DFT results

## ZnTi$_6$As$_2$ (P$\bar{6}$2m, #189)
LDA results
remark: doubtful: it includes the strain energy of another functional's geometry
formation energy: -0.64 eV/atom

## In$_3$CuPd$_{12}$ (P4/mmm, #123), $\mathrm{Cd_{In}}$ (site 1 of 2), 1 in 6
LDA results
remark: doubtful: it includes the strain energy of another functional's geometry
substitution energy: 0.91 eV

## (11$\bar{2}$0)-oriented NdRbS$_2$ surface (R$\bar{3}$m, #166), 4.1 Å film
HSEsol results
ionization potential: 5.38 eV

## bromellite (beryllia), $\mathrm{Si_{Be}}$, 1 in 24
HSE06 results
remark: doubtful
calculated widest gap near the Fermi level: 4.403 eV
observed: undoped BeO (P63mc): band gap = 10.6 eV

## BaAg2SiS2Te2 (C2), (100) surface, 14.2 Å film
r2SCAN results
remark: doubtful: the cells may differ in a second way, such as a distortion that only some of them made, so their differences needn't come from the stated change
surface energy: 0.22 J/m2

## In$_2$Pd$_7$Sr$_3$ (C2/m, #12), $\mathrm{Va_{Pd}}$[0] (6-fold site), 36-atom cell
HSE06 results
density of states within about 0.4 eV of the Fermi level: 0.356 states/eV per atom

## WMoTa$_2$N$_2$ (P4mm, #99)
r2SCAN-L results
density of states within about 0.4 eV of the Fermi level: 0.240 states/eV per atom

## Ge10Si5C (Pm), neutral Si-on-C antisite, 64-atom cell
GFN1-xTB (tight binding) results
density of states within about 0.4 eV of the Fermi level: 0.117 states/eV per atom

## (100)-oriented Sn$_4$In$_2$NiSc$_2$ surface (Cmmm, #65), 6.3 Å film
r2SCAN results
mean distance to the nearest neighbour: 2.784 Å
distance between the film's outermost nuclei: 4.427 Å
shortest distance between two atoms: 2.624 Å

## Ga2TaSbO8 (Cmmm)
r2SCAN results
lattice constant a: 6.420 Å
lattice constant b: 6.614 Å
lattice constant c: 6.119 Å

## ZrPtSi (P-62m), (10-10) surface, 15.1 Å film
PBEsol results
surface energy: 2.33 J/m2

## MnMo$_6$Te$_6$ (C2/m, #12), $\mathrm{Mo_{i}}$[0], 26-atom cell, from the pure elements
r2SCAN results
remark: not the ground state; doubtful: it includes the strain energy of another functional's geometry
formation energy: 2.88 eV

## MoNbS$_2$Se$_2$ (Imm2, #44), $\mathrm{Va_{Se}}$[0] (next to 3 Mo), 24-atom cell
SG4 results
density of states within about 0.4 eV of the Fermi level: 0.498 states/eV per atom

## ZnCuPd$_3$ (Cmcm, #63)
r2SCAN results
lattice constant a: 4.097 Å
lattice constant b: 16.48 Å
lattice constant c: 4.100 Å

## Li$_2$KAs (R$\bar{3}$m, #166), $\mathrm{Se_{As}}$, 1 in 16
r2SCAN+D3(BJ)-ATM results
remark: doubtful
net spin moment of the cell: 0.000 μB
largest spin moment on one atom: 0.000 μB

## Mo3S3Se2Te (P3m1), neutral Mo vacancy (next to 6 S), 36-atom cell
r2SCAN results
remark: doubtful: the moment doesn't fit the electron count, so bands are partly filled on this k-mesh
net spin moment of the cell: 2.982 μB
largest spin moment on one atom: 0.272 μB

## Mn2CoZn (P4mm), Ir substituting for Co, 1 in 8
r2SCAN results
density of states within about 0.4 eV of the Fermi level: 0.692 states/eV per atom
spin polarisation near the Fermi level: 29.75 %
net spin moment of the cell: 51.67 μB
largest spin moment on one atom: 3.185 μB

## (100)-oriented Pd$_3$Mg$_2$As$_2$ surface (C2/m, #12), 9.5 Å film
HSE06 results
remark: doubtful
density of states within about 0.2 eV of the Fermi level: 0.408 states/eV per atom

## (101)-oriented GaTi$_5$Sb$_2$ surface (I4/mcm, #140), 11.5 Å film
r2SCAN results
surface energy: 1.66 J/m2

## RbBrCl2 (P63/mmc)
HSE06 results
calculated widest gap near the Fermi level: 3.813 eV
calculated gap between filled and empty levels: 3.813 eV

## Ga$_4$Cr$_2$Sc (I4/mmm, #139)
LDA results
magnetic moment: 0.08 μB/atom

## (100)-oriented Cu$_2$CaGeSe$_4$ surface (I$\bar{4}$2m, #121), 12.2 Å film
r2SCAN results
ionization potential: 4.97 eV

## Cu$_2$Y$_2$Mg (P4/mbm, #127), $\mathrm{Y_{i}}$[0], 30-atom cell
r2SCAN results
largest shift of a host atom: 0.936 Å

## Cd$_{15}$Mg$_6$SbTe$_{20}$ (Cm, #8)
PBEsol results
remark: doubtful: the moment doesn't fit the electron count, so bands are partly filled on this k-mesh
largest spin moment on one atom: 0.089 μB